Calculated properties

compound; space group; case; functional; remark; result
m-HfO2; -; tin-on-hafnium substitution neighboring a fluorine-on-oxygen substitution, charge 0, spin 1/2, on the O site with 3 Hf at a mean 2.08 Å, about C1 symmetry, nucleus: O with 3 Hf at 2.13 to 2.21 Å and 1 Sn at 2.21 Å, 2.21 Å from the atom with the most spin; r²SCAN on HSE06 geometries; this charge is never the stable one; "¹⁷O quadrupolar coupling constant C_Q -1.20 MHz; N↑ − N↓ in the atom's Voronoi cell 0.091 electrons"
alpha-Al2O3; -; chromium-on-aluminum substitution, charge +1, spin 1, about C1 symmetry, nucleus: O with 1 Cr at 1.85 Å and 3 Al at 1.89 to 2.03 Å, 1.85 Å from the atom with the most spin; r²SCAN on HSE06 geometries; -; "¹⁷O quadrupolar coupling constant C_Q -2.73 MHz; N↑ − N↓ in the atom's Voronoi cell 0.010 electrons"
monoclinic ZrO2; -; tantalum-on-zirconium substitution neighboring a lanthanum-on-zirconium substitution, charge +1, spin 1/2, about C1 symmetry, nucleus: O with 3 Zr at 2.06 to 2.16 Å, 2.79 Å from the atom with the most spin; DD-PBE0 on HSE06 geometries; "a lower, rearranged state exists; the sign means little, as η is near 1"; ¹⁷O quadrupolar coupling constant C_Q -0.59 MHz
HfZrO4; Pc; C on O's site next to Si on Hf's site, polar orthorhombic phase, Hf and Zr in alternate (001) planes, charge +1, spin 1/2, on the O site with 2 Hf and 1 Zr at a mean 2.11 Å, about C1 symmetry, nucleus: O with 1 C at 1.44 Å, 1 Hf at 2.13 Å and 2 Zr at 2.26 to 2.87 Å, 1.44 Å from the atom with the most spin; r²SCAN on HSE06 geometries; -; "¹⁷O quadrupolar coupling constant C_Q -7.64 MHz; N↑ − N↓ in the atom's Voronoi cell 0.078 electrons"